When the recoil ejection of N from the surface of bare GaN(10-10) (kick 25° from the outward normal at a random open azimuth to the N atom, which has 3 N-Ga bonds to the surface and is outermost, 0.99 nm² cell at 0 K) is calculated with DFT (r2SCAN), the mean length of its N-Ga bonds to the surface (before the kick) is 1.86 Å, the q(N) of the kicked atom (Bader partitioning, before recoil) is -1.52 e and the mean Bader charge on the bonded Ga neighbors before the kick is 1.58 e.